Simulation summary

Within MS1, a neutral missing sulfur atom (site 2 of 2) in Cd<sub>5</sub>ZnS<sub>2</sub>Te<sub>4</sub> [Pm] (24-atom supercell, referenced to the pure elements) (remark: doubtful: it includes the strain energy of another functional's geometry) is found to have a formation energy of 2.6 eV.

A neutral missing cobalt atom in MoIrCo<sub>2</sub> [P4/mmm] (32-atom supercell, referenced to the pure elements) was studied in DFT (PBEsol), where its formation energy equals 2.2 eV.

A neutral arsenic-on-nickel antisite defect in Nb<sub>4</sub>NiAs [P4/mcc] (24-atom supercell, referenced to the pure elements) was studied in PET-OMat-S (machine-learned potential), where its formation energy equals -1.0 eV.

Within HSE06 hybrid DFT, the neutral oxygen interstitial in Pb<sub>7</sub>SnS<sub>6</sub>Se<sub>2</sub> [P-1] (32-atom supercell, referenced to the pure elements) is found to have a formation energy of -0.1 eV.

A neutral O interstitial in Y2C electride [R-3m] (36-atom cell, C-rich) was studied in DFT (PBEsol), where its formation energy equals -6.0 eV.

A neutral missing potassium atom in KMgAuSe<sub>2</sub> [P2/c] (30-atom supercell, referenced to the pure elements) was studied in HSE06 hybrid DFT (remark: doubtful: it includes the strain energy of another functional's geometry), where its formation energy equals 3.6 eV.

A neutral missing tantalum atom (3-fold site) in Ta<sub>4</sub>B<sub>3</sub>Sn [P6<sub>3</sub>/mmc] (48-atom supercell, referenced to the pure elements) was studied in DFT (PBEsol), where its formation energy equals 3.7 eV.

Within r2SCAN meta-GGA, a neutral titanium-on-lead antisite defect (site 1 of 3) in Pb<sub>3</sub>Hf<sub>2</sub>TiO<sub>9</sub> [P3m1] (30-atom supercell, referenced to the pure elements) is found to have a formation energy of -0.5 eV.

Within DFT (PBEsol), a neutral missing oxygen atom in K<sub>2</sub>NbRuO<sub>6</sub> [Fm-3m] (30-atom supercell, referenced to the pure elements) is found to have a formation energy of 3.5 eV.

A neutral arsenic-on-indium antisite defect (site 3 of 5) in In<sub>5</sub>AlAs<sub>6</sub> [Pm] (24-atom supercell, referenced to the pure elements) was studied in PBEsol+D3(BJ) (remark: doubtful: it includes the strain energy of another functional's geometry), where its formation energy equals 1.5 eV.

Within HSE06 hybrid DFT, a neutral missing tantalum atom (next to 5 Ta and 3 W) in Ta<sub>3</sub>W<sub>2</sub>Mo [Pm] (36-atom supercell, referenced to the pure elements) (remark: doubtful: it includes the strain energy of another functional's geometry) is found to have a formation energy of 4.0 eV.

Within r2SCAN-L, the neutral calcium self-interstitial in Ca<sub>2</sub>Zn<sub>7</sub>Al [P-4m2] (30-atom supercell, referenced to the pure elements) (remark: doubtful: it includes the strain energy of another functional's geometry) is found to have a formation energy of 1.8 eV.

A neutral cesium-on-rubidium antisite defect in CsRbAuP [Ama2] (32-atom supercell, referenced to the pure elements) was studied in r2SCAN meta-GGA, where its formation energy equals 0.0 eV.

A neutral Hg-on-Cd antisite (site 1 of 2) in Cd4HgTe5 [I-4m2] (30-atom cell, from the pure elements) was studied in PET-OMAD-S+D3(BJ) (machine-learned potential), where its formation energy equals 0.5 eV.

Within r2SCAN meta-GGA, a neutral sodium-on-potassium antisite defect in KNaTa<sub>2</sub>O<sub>6</sub> [Amm2] (40-atom supercell, referenced to the pure elements) is found to have a formation energy of 0.3 eV.

Within WC, a neutral N-on-C antisite (N(C)) in trigonal CMoN2Nb2 [P3m1] (24-atom cell, μi = μi(pure element)) (remark: doubtful: it includes the strain energy of another functional's geometry) is found to have a formation energy of -1.6 eV.

Within DFT (PBEsol), a neutral missing barium atom (20-fold site) in Ba<sub>3</sub>Pt<sub>7</sub>Sn<sub>2</sub> [C2/m] (36-atom supercell, referenced to the pure elements) is found to have a formation energy of 1.8 eV.

A neutral gallium-on-nitrogen antisite defect (next to 2 Al and 2 Ga) in GaAl<sub>2</sub>N<sub>3</sub> [I-4m2] (54-atom supercell, referenced to the pure elements) was studied in HSE06 hybrid DFT (remark: doubtful: it includes the strain energy of another functional's geometry), where its formation energy equals 9.6 eV.

The neutral selenium self-interstitial in WSSe [Pmma] (24-atom supercell, referenced to the pure elements) was studied in r2SCAN+D3(BJ) (remark: doubtful: the cells may differ in a second way, such as a distortion that only some of them made, so their differences needn't come from the stated change), where its formation energy equals 3.0 eV.

A neutral gallium-on-nitrogen antisite defect in Sc<sub>3</sub>GaN [Pm-3m] (35-atom supercell, referenced to the pure elements) was studied in HSE06 hybrid DFT (remark: doubtful: it includes the strain energy of another functional's geometry), where its formation energy equals 7.7 eV.

Within r2SCAN meta-GGA, a neutral missing magnesium atom in Ca<sub>3</sub>MgO<sub>4</sub> [Pmmm] (32-atom supercell, referenced to the pure elements) is found to have a formation energy of 7.8 eV.

The neutral hydrogen interstitial in ScAgGa [P31m] (27-atom supercell, referenced to the pure elements) was studied in DFT (PBEsol), where its formation energy equals -0.2 eV.

A neutral missing titanium atom in TiV<sub>4</sub>Cr [C2/m] (24-atom supercell, referenced to the pure elements) was studied in PET-OMat-S (machine-learned potential) (remark: doubtful), where its formation energy equals 2.2 eV.

Within DFT-LDA, a neutral monovacancy (site 2 of 4) in S [P2<sub>1</sub>2<sub>1</sub>2<sub>1</sub>] (32-atom supercell, referenced to the pure elements) (remark: doubtful: it includes the strain energy of another functional's geometry) is found to have a formation energy of 0.4 eV.

A neutral Ge vacancy (site 4 of 4) in SnGe7 [P-4m2] (32-atom cell, Sn-rich) was studied in r2SCAN+SOC (remark: doubtful: it includes the strain energy of another functional's geometry), where its formation energy equals 2.8 eV.

A neutral missing zirconium atom in Zr<sub>3</sub>N<sub>2</sub> [R-3c] (N-rich case, periodic cell with 30 atoms) was studied in r2SCAN meta-GGA, where its formation energy equals 1.4 eV.

A neutral Al-on-Ag antisite in NiAgCu4Al2 [R3m] (32-atom cell, from the pure elements) was studied in rev-vdW-DF2 (remark: doubtful: it includes the strain energy of another functional's geometry), where its formation energy equals -0.6 eV.

Within HSE06 hybrid DFT, a neutral arsenic-on-aluminum antisite defect (next to 1 As and 3 Sb) in In<sub>2</sub>Al<sub>2</sub>AsSb<sub>3</sub> [Pm] (32-atom supercell, referenced to the pure elements) (remark: doubtful: it includes the strain energy of another functional's geometry) is found to have a formation energy of 1.8 eV.

Within r2SCAN meta-GGA, a neutral Ba interstitial in Ba2Sr3Ca4 [C2/m] (36-atom cell, from the pure elements) is found to have a formation energy of 1.4 eV.

A neutral H interstitial in CsK2ScP2O8 [P-3m1] (28-atom cell, from the pure elements) was studied in DFT (PBEsol) (remark: doubtful), where its formation energy equals 2.6 eV.

Within DFT-LDA, a neutral missing iridium atom (site 3 of 3) in Ti<sub>6</sub>WIr<sub>5</sub> [Cmmm] (36-atom supercell, referenced to the pure elements) (remark: doubtful: it includes the strain energy of another functional's geometry) is found to have a formation energy of 2.1 eV.

Within r2SCAN meta-GGA, a neutral missing strontium atom (next to 3 Ca and 9 Sr) in Sr<sub>3</sub>Ca<sub>5</sub> [R-3m] (Ca-rich case, periodic cell with 32 atoms) is found to have a formation energy of 1.1 eV.